At the r2SCAN+rVV10 level, RaPb3Cl8 (Pm-3m) shows a Pb 6s orbital occupancy per atom of 2.0, a lead 6s band centre (filled states only, valence band top at zero) of -5.76 eV, a Pb 6p orbital occupancy per atom of 1.2, a Cl 3p orbital occupancy per atom of 5.6 and a chlorine 3p band centre (filled states only, valence band top at zero) of -1.36 eV.
At the r2SCAN+U level, MgMnSi2O6 (C2/c) shows a B/G of 2.01, a longitudinal speed of sound of 7.22 km/s, a shear wave velocity of 3.95 km/s, an average sound velocity of 4.40 km/s, a Debye temperature (ΘD) of 582 K and a κ_min of 1.7 W/m-K.
At the DFT (r2SCAN) level, tetragonal Nb4Ru5Zn (#123) shows a Nb 4d orbital occupancy per atom of 4.0, a barycentre of the filled part of the Nb 4d band referenced to the Fermi energy of -3.55 eV, a Ru 4d orbital occupancy per atom of 7.3, a barycentre of the filled part of the Ru 4d band referenced to the Fermi energy of -3.29 eV, a Zn 3d orbital occupancy per atom of 10 and a barycentre of the filled part of the Zn 3d band referenced to the Fermi energy of -7.43 eV.
At the r2SCAN+rVV10 level, monoclinic KSrCuI4 (#11) shows an average volume per atom of 37.0 Å³/atom.
According to DFT (r2SCAN), Zr4RhSi (P4/mcc) has a g(EF) of 0.89 per eV per atom.
At the DFT (r2SCAN) level, hexagonal Zn7Al (#187) shows an imaginary part of the dielectric constant due to interband transitions at 3 eV of 12 and an imaginary part of the dielectric constant due to interband transitions at 5 eV of 1.5.
According to r2SCAN+rVV10, monoclinic La8Sn3Sb3 (#5) has an average La Bader charge of 1.33 e, an average Sn Bader charge of -1.83 e and an average Sb Bader charge of -1.73 e.
According to DFT (r2SCAN), cubic ScMnFe4 (#216) has an average atomic basin volume of scandium from Bader analysis of 10.6 Å^3, an average atomic basin volume of manganese from Bader analysis of 14.6 Å^3 and an average atomic basin volume of iron from Bader analysis of 14.7 Å^3.